Computed values

ZnGe2SnTe5 (space group P3m1)
functional: rev-vdW-DF2
average DOS within approximately ±0.2 eV of the Fermi level: 0.530 states/eV per atom

sodium rhodium germanide (NaRhGe3) (space group I4mm, tetragonal)
functional: LAK
average DOS within approximately ±0.2 eV of the Fermi level: 0.416 states/eV per atom

lithium lead hydride (LiPbH3) (space group Pm-3m, cubic)
functional: GGA-PBE
average DOS within approximately ±0.2 eV of the Fermi level: 0.091 states/eV per atom
Voigt–Reuss–Hill shear modulus: 31.14 GPa
VRH-averaged elastic modulus E: 76.08 GPa
C11: 82.50 GPa
C12: 27.06 GPa
C44: 33.65 GPa

Pd2InAs (space group Pmn21)
functional: GGA-PBE
average DOS within approximately ±0.2 eV of the Fermi level: 0.276 states/eV per atom

PbSb (space group P6/mmm)
functional: r2SCAN+rVV10
average DOS within approximately ±0.2 eV of the Fermi level: 0.535 states/eV per atom
mean Fermi speed: 13.61 10⁵ m/s

Li2AuSn intermetallic (space group F-43m, cubic), ε_biax = +2.4% in the (111) plane
functional: revTPSS
average DOS within approximately ±0.2 eV of the Fermi level: 0.260 states/eV per atom
mean Fermi speed: 10.29 10⁵ m/s

MoReTe4 (space group P-6m2)
functional: rSCAN
average DOS within approximately ±0.2 eV of the Fermi level: 0.310 states/eV per atom
spin polarization near the Fermi level: 80.49 %
largest atomic spin magnetic moment: 0.912 μB

MgNiZn intermetallic (space group Imma, orthorhombic), pressure: 3 GPa
functional: LDA
average DOS within approximately ±0.2 eV of the Fermi level: 0.417 states/eV per atom

NiAs-type VS
functional: LDA
average DOS within approximately ±0.2 eV of the Fermi level: 0.685 states/eV per atom
mean Fermi speed: 3.747 10⁵ m/s

SrCaRu2O6 (space group Amm2), -3% uniaxial strain along [010]
functional: GGA-PBE
average DOS within approximately ±0.2 eV of the Fermi level: 0.730 states/eV per atom

AuLaSSe (space group Amm2), at 1 GPa
functional: LDA
average DOS within approximately ±0.2 eV of the Fermi level: 0.209 states/eV per atom
mean Fermi speed: 9.146 10⁵ m/s

L12 Rh3Ta
functional: r²SCAN
average DOS within approximately ±0.2 eV of the Fermi level: 0.492 states/eV per atom
mean Fermi speed: 5.594 10⁵ m/s
Voigt–Reuss–Hill shear modulus: 164.2 GPa
VRH-averaged elastic modulus E: 413.5 GPa
C11: 446.1 GPa
C12: 206.6 GPa